formula, case, functional, remark, result
bare Ru(0001), "1-hexyne adsorbed, 1.01 nm² cell, gas at 10 Pa", transition-state theory on optB88-vdW//r²SCAN+rVV10, not checked against measurements, "log10 θeq of the intact molecule at 250 °C, neglecting reactions 0.0"
TiN(100) (clean surface), "(1-ethyl-1,4-cyclohexadiene)(ethylbenzene)ruthenium adsorbed on a full inhibitor layer of aniline (bound by aniline → C6H6N* + ½ H2; 4.5 per nm²), 1.78 nm² surface unit cell, gas-phase pressure of 10 Pa", transition-state theory on rev-vdW-DF2//r²SCAN+rVV10, not checked against measurements; its electronic state is in doubt; with estimated vibrations, "log10 θeq of the intact molecule at 250 °C, neglecting reactions -11.0"
"SiO₂ (amorphous, dried, strained exposed Si, 1.4 free OH/nm²)", "MoCl5 adsorbed on a full inhibitor layer of (dimethylamino)trimethylsilane (bound by SiMe3(NMe2) → SiC3H9* + C2H6N*; 0.7 per nm²), 1.45 nm² surface unit cell, gas-phase pressure of 10 Pa", transition-state theory on r²SCAN+rVV10, not checked against measurements; one patch of a glass that a learned potential made; the slab has a lower form; with estimated vibrations, "log10 θeq of the intact molecule at 400 °C, neglecting reactions -6.9"
"W (110), bare", "bis(ethylcyclopentadienyl)ruthenium adsorbed on a full inhibitor layer of 3-hexyne (bound by hexyne → C6H9* + ½ H2; 3.4 per nm²), less one molecule per cell,, 1.48 nm² surface unit cell, gas-phase pressure of 10 Pa", transition-state theory on rev-vdW-DF2//r²SCAN+rVV10, not checked against measurements; with estimated vibrations, "log10 θeq of the intact molecule at 250 °C, neglecting reactions -7.8"
amorphous HfO₂ film surface with an areal OH density of 6.7/nm², "tetrakis(dimethylamido)hafnium adsorbed on a full inhibitor layer of benzenethiol (bound by PhSH + OH* → C6H5S* + H2O; 4.2 per nm²), 1.19 nm² surface unit cell, gas-phase pressure of 10 Pa", transition-state theory on ωB97M-V//r²SCAN+rVV10, not checked against measurements; one patch of a glass that a learned potential made; with estimated vibrations, "log10 θeq of the intact molecule at 250 °C, neglecting reactions -8.1"
amorphous TiO₂ film surface with an areal OH density of 4.1/nm², "tricarbonyl(trimethylenemethane)ruthenium adsorbed on a full inhibitor layer of acetic acid (bound by AcOH + OH* → C2H3O2* + H2O; 4.1 per nm²), less one molecule per cell,, 1.46 nm² surface unit cell, gas-phase pressure of 10 Pa", transition-state theory on r²SCAN+rVV10, not checked against measurements; one patch of a glass that a learned potential made; with estimated vibrations, "log10 θeq of the intact molecule at 250 °C, neglecting reactions -6.8"
amorphous Al₂O₃ film surface with an areal OH density of 7.2/nm², "bis(cyclopentadienyl)dihydridomolybdenum adsorbed on a full inhibitor layer of acetylacetone (enol) (bound by Hacac + OH* → C5H7O2* + H2O; 3.6 per nm²), less one molecule per cell,, 1.11 nm² surface unit cell, gas-phase pressure of 10 Pa", transition-state theory on rev-vdW-DF2//r²SCAN+rVV10, not checked against measurements; one patch of a glass that a learned potential made; the slab has a lower form; with estimated vibrations, "log10 θeq of the intact molecule at 250 °C, neglecting reactions -8.3"
amorphous Si3N4 with 4.3 NH2 and 4.3 NH per nm², "dimethylbis(methylcyclopentadienyl)hafnium adsorbed on a full inhibitor layer of acetylacetone (enol) (bound by Hacac + NH2* → C5H7O2* + NH3; 3.4 per nm²), less one molecule per cell,, 1.16 nm² cell, gas at 10 Pa", transition-state theory on rev-vdW-DF2//r²SCAN+rVV10, not checked against measurements; one patch of a glass that a learned potential made; the slab has a lower form; with estimated vibrations, "log10 θeq of the intact molecule at 250 °C, neglecting reactions -7.6"
"Cu (111), bare", "benzenethiol adsorbed, 0.88 nm² surface unit cell, gas-phase pressure of 10 Pa", transition-state theory on rev-vdW-DF2//r²SCAN+rVV10, this method missed its lab check on desorption, "log10 θeq of the intact molecule at 250 °C, neglecting reactions -5.3"
bare Mo(110), "TaCl5 adsorbed on a full inhibitor layer of butanethiol (bound by BuSH → C4H9S* + ½ H2; 5.9 per nm²), less one molecule per cell,, 1.54 nm² cell, gas at 10 Pa", transition-state theory on rev-vdW-DF2//r²SCAN+rVV10, "not checked against measurements; its electronic state is in doubt; the adsorbed precursor is ionized, so this holds only at about one per cell; with estimated vibrations", "log10 θeq of the intact molecule at 400 °C, neglecting reactions -9.0"